ordered Ti$_2$Mo$_{0.5}$W$_{0.5}$Ni (space group No. 123) was studied in DFT-HSE06, where its incompressibility equals 177 GPa.

CuCd$_7$ (space group No. 65) was studied in r²SCAN-L, where its mean density of states in a window of roughly ±0.2 eV centred on E$_F$ equals 0.285 states/eV per atom.